tetragonal Sc$_4$Rh$_5$Cu (P4/mmm, no. 123) by r2SCAN => EFG V$_{zz}$ (Cu) 3.67 ×10²¹ V/m², asymmetry parameter η of the Cu EFG tensor 0.00, magnitude of e²qQ/h at the Cu site 19.5 MHz, highest NQR transition frequency for Cu 9.77 MHz
tetragonal RuAl$_3$ (P4$_2$/mnm, no. 136) by r2SCAN => EFG V$_{zz}$ (Ru) -2.60 ×10²¹ V/m², asymmetry parameter η of the Ru EFG tensor 0.86, magnitude of e²qQ/h at the Ru site 28.9 MHz, highest NQR transition frequency for Ru 7.81 MHz
tetragonal YNi$_2$GeP (I4mm, no. 107) by r2SCAN => EFG V$_{zz}$ (Y) -1.17 ×10²¹ V/m², asymmetry parameter η of the Y EFG tensor 0.00, EFG V$_{zz}$ (Ni) 0.96 ×10²¹ V/m², asymmetry parameter η of the Ni EFG tensor 0.39, magnitude of e²qQ/h at the Ni site 3.76 MHz, highest NQR transition frequency for Ni 1.93 MHz
tetragonal BaPd$_2$GeSb (P4/nmm, no. 129) by r2SCAN => EFG V$_{zz}$ (Ba) 0.31 ×10²¹ V/m², asymmetry parameter η of the Ba EFG tensor 0.00, magnitude of e²qQ/h at the Ba site 1.79 MHz, highest NQR transition frequency for Ba 0.893 MHz, EFG V$_{zz}$ (Ge) -8.63 ×10²¹ V/m², asymmetry parameter η of the Ge EFG tensor 0.00
MgNiAs2O7 (P21/c) by r2SCAN+U => EFG V$_{zz}$ (Mg) -0.80 ×10²¹ V/m², asymmetry parameter η of the Mg EFG tensor 0.90, magnitude of e²qQ/h at the Mg site 3.84 MHz, highest NQR transition frequency for Mg 1.03 MHz, EFG V$_{zz}$ (Ni) 6.86 ×10²¹ V/m², asymmetry parameter η of the Ni EFG tensor 0.35
triclinic C$_{14}$H$_{17}$NO$_2$S$_3$ (P$\bar{1}$, no. 2) by r2SCAN+rVV10 => EFG V$_{zz}$ (N) -9.07 ×10²¹ V/m², asymmetry parameter η of the N EFG tensor 0.17, magnitude of e²qQ/h at the N site 4.48 MHz, highest NQR transition frequency for N 3.55 MHz
tetragonal CaIr$_2$Si$_2$ (I4/mmm, no. 139) by r2SCAN => EFG V$_{zz}$ (Ca) -2.16 ×10²¹ V/m², asymmetry parameter η of the Ca EFG tensor 0.00, magnitude of e²qQ/h at the Ca site 2.14 MHz, highest NQR transition frequency for Ca 0.458 MHz, EFG V$_{zz}$ (Si) 0.81 ×10²¹ V/m², asymmetry parameter η of the Si EFG tensor 0.00
trigonal SrZrPt$_2$Ga$_2$ (P$\bar{3}$m1, no. 164) by r2SCAN => EFG V$_{zz}$ (Sr) -6.22 ×10²¹ V/m², asymmetry parameter η of the Sr EFG tensor 0.00, magnitude of e²qQ/h at the Sr site 45.9 MHz, highest NQR transition frequency for Sr 7.64 MHz, EFG V$_{zz}$ (Zr) 3.04 ×10²¹ V/m², asymmetry parameter η of the Zr EFG tensor 0.00